Computed values

CaGeN2 (I-42d) by r2SCAN+rVV10 -> net spin moment 0.00 μB/atom
Mg30FeSnO32 (P4/mmm) by r2SCAN+U -> net spin moment 0.00 μB/atom
Bi3Te2S (P-3m1) by r2SCAN+rVV10 -> net spin moment 0.00 μB/atom
β-sodium diuranate by r2SCAN -> net spin moment 0.00 μB/atom
Sr2Au (Pnnm) by r2SCAN -> net spin moment 0.00 μB/atom
Ag2 Be1 Se4 Sn1 (I-4, tetragonal) by r2SCAN -> net spin moment 0.00 μB/atom
Mg1 O8 Ra1 Si2 Sr2 (P-3m1, trigonal) by r2SCAN -> net spin moment 0.00 μB/atom
BiTa3O9 (P21/m) by r2SCAN -> net spin moment 0.00 μB/atom
As1 Sc2 Se1 (P63/mmc, hexagonal) by r2SCAN -> net spin moment 0.00 μB/atom
scandium chromite (ScCrO3) (Pnma, orthorhombic) by r2SCAN+U -> net spin moment 0.00 μB/atom
Lu3 S2 Se2 (C2/m, monoclinic) by r2SCAN+rVV10 -> net spin moment 0.00 μB/atom
As1 S5 Sc6 (C2/m, monoclinic) by r2SCAN -> net spin moment 0.00 μB/atom